Simulation summary

| Crystal | Symmetry | Case | Method | Remark | Result |
|---|---|---|---|---|---|
| monoclinic hafnium dioxide | P2<sub>1</sub>/c | N–Ti complex (NO–TiHf), charge +3, on the O site with 3 Hf at 2.04 to 2.14 Å, atom: Ti with 6 O at 1.91 to 2.51 Å and 1 N at 1.99 Å, part of the defect | PBEsol ΔSCF on r2SCAN geometries | such values missed their lab check, which had only other elements | core-level Ti 2p binding-energy shift (relative to Ti on Hf's site at charge 0) 0.15 eV |
| amorphous Ga-Zn-O with Ga:Zn = 1:1 | - | O atom (bonded to 1 Ga and 3 Zn; to 1 Ga and 2 Zn without the defect; 2.71 Å from the defect) at interstitial H (charge +1; as a hydroxyl; nearest metals Ga at 2.3 Å, Zn at 2.4 Å, Zn at 2.5 Å, Ga at 2.7 Å and Ga at 2.8 Å) | DFT-r2SCAN | not checked against measurements; a learned potential made the glass; without the cell's charged background, about 0.2 eV higher per unit of positive charge; with the core hole its sign may differ | initial-state O 1s binding-energy shift (relative to its element's mean in the defect-free film) 0.43 eV; initial-state O 1s binding-energy shift (relative to the same atom without the defect) 0.16 eV |
| gas-phase dissociation P(NH2)(OtBu)2⁺ → P(OtBu)2 + NH2⁺ | - | - | ωB97M-V//ωB97X-D3(BJ) | not checked against measurements | dissociation energy at 0 K 7.40 eV |
| bare Ge(111)-(2×2) surface with adatoms | - | neutral Pb atom on Ge's site, 1.66 nm² cell | RPBE//r2SCAN+rVV10 | r2SCAN+rVV10 missed its lab check | segregation energy from the sixth atomic layer to an adatom's place (negative if favourable) -1.39 eV; segregation energy from the sixth atomic layer to the top atomic layer (a site that bears an adatom) (negative if favourable) -0.60 eV; segregation energy from the sixth atomic layer to the top atomic layer (a threefold site) (negative if favourable) -0.89 eV; segregation energy from the sixth atomic layer to the second atomic layer (negative if favourable) -0.44 eV; segregation energy from the sixth atomic layer to the third atomic layer (negative if favourable) -0.21 eV |
| amorphous phase of In-Ga-Zn-O with 2:1:3 cation stoichiometry | - | O atom (bonded to 1 In, 2 Ga and 1 Zn; 2.47 Å from the defect) at interstitial H (charge +1; as a hydroxyl; nearest metals Zn at 2.4 Å, Ga at 2.4 Å, In at 2.4 Å, Zn at 2.6 Å and In at 2.7 Å) | DFT-r2SCAN | such values missed their lab check; a learned potential made the glass; includes a lasting rearrangement of the glass | quadrupole coupling C_Q of ¹⁷O -3.43 MHz; field-gradient asymmetry η 0.63 |
| amorphous SiO<sub>2</sub> surface with OH at an areal density of 4.1 nm⁻² | - | O atom (in C8H20HfO4; bonded to C and Hf; one of 3 alike) of reacted Hf(OEt)4 (split into C6H15HfO3 (on O) and C2H5O (on Si)), coverage 0.34 per nm² | r2SCAN ΔSCF on r2SCAN+rVV10 geometries | not checked against measurements; one small patch, and a learned potential made the glass; the surface is metastable, as it has a lower form; other products may be lower | core-level O 1s binding-energy shift (relative to O bonded to C and Hf in gaseous Hf(OEt)4, a mean over 4 such atoms) -0.34 eV; initial-state part of the O 1s shift (relative to O bonded to C and Hf in gaseous Hf(OEt)4, a mean over 4 such atoms) 0.24 eV; final-state (screening) part of the O 1s shift (relative to O bonded to C and Hf in gaseous Hf(OEt)4, a mean over 4 such atoms) -0.58 eV |
| bilayer of HfSSe (S-Hf-Se from the bottom) in AbC BaC stacking | - | sites lettered from the bottom, anions in capitals | rev-vdW-DF2 | not checked against measurements | valence band maximum relative to the vacuum above -5.909 eV; conduction band minimum relative to the vacuum above -5.270 eV |
| initially bare hexagonal La2O3(0001), after adsorbing 7.5 HF per nm² | - | 1.20 nm² cell | r2SCAN+rVV10 | a rebuilt layer, which a real surface needn't reach; from a provisional projection | mean H-O ICOHP (added H bonded to 1 O) -9.38 eV; mean H-O bond order ICOBI (added H bonded to 1 O) 0.85 |